[DFT (PBEsol)] tetragonal TaNbMn2Ni4 intermetallic (P4/mmm, no. 123), -0.5% uniaxial strain along [001]: density of states within about 0.2 eV of the Fermi energy = 0.707 states/eV per atom, spin polarization near the Fermi level = -30.67 %, largest on-site spin moment = 2.102 μ_B, energy relative to the unstrained structure = 0.311 meV/atom, uniaxial stress σ (positive in tension) = -1.225 GPa
[DFT (PBEsol)] trigonal Li3LaSb2 (lithium lanthanum antimonide) (P-3m1, no. 164): density ρ = 4.996 g/cm3, average distance from each atom to its closest neighbor = 2.849 Å, a = 4.590 Å, c-axis lattice parameter = 7.345 Å, average of the 14 shortest interatomic distances from the La site = 3.514 Å
[SevenNet-l3i5 (machine-learned potential)] tetragonal TiZnCd2 intermetallic (P4/mmm, no. 123), on the lattice of TiZnIn2: incompressibility = 58 GPa
[DFT (PBEsol)] monoclinic W2Pt4Ni3 intermetallic (C2/m, no. 12), +1.2% uniaxial strain along [100]: V/N = 13.6 Å³ per atom
[HSE06 hybrid DFT] monoclinic Li2AgAsSeS3 (Cm, no. 8), -2.4% biaxial strain in the (100) plane: distance from Ag to its farthest first-shell neighbor = 2.695 Å, ε⊥ (normal to the (100) plane) = 1.883 %
[r2SCAN meta-GGA] monoclinic Ta7Cr intermetallic (C2/m, no. 12): average of the 8 shortest interatomic distances from the Cr site = 2.750 Å
[DFT-LDA] hexagonal Co2Al intermetallic (P63/mmc, no. 194), on the lattice of Pd2Al: magnetic moment per atom = 0.80 μ_B/atom
[PET-MAD-S 1.6 (machine-learned potential)] monoclinic In2F3 (indium fluoride) (C2/m, no. 12): V/N = 18.0 Å³ per atom